- Al$_2$O$_3$/As-terminated GaAs(001), As atom (bonded to 1 Al at 2.41 Å and 2 Ga at 2.42 to 2.43 Å; 0.7 Å into the GaAs from the interface) in a stack: HSE06 hybrid DFT (remark: one small model of the interface) IAO-derived net atomic charge q(As) in the ground state -0.32 e